Computed values

[rev-vdW-DF2] Al(Me-amd)(C2H5) on RuAl(110) terminated by both Al and Ru, Me-amd: N,N'-dimethylacetamidinate: shortest Al–Ru bond length between adsorbate and surface = 2.51 Å, nearest-neighbor distance from adsorbate Al to surface Al = 2.95 Å, shortest N–Ru bond length between adsorbate and surface = 2.30 Å, longest intra-adsorbate Al-C bond length = 2.43 Å, longest carbon-carbon bond length in the adsorbate = 1.53 Å, longest intra-adsorbate Al-N bond length = 2.03 Å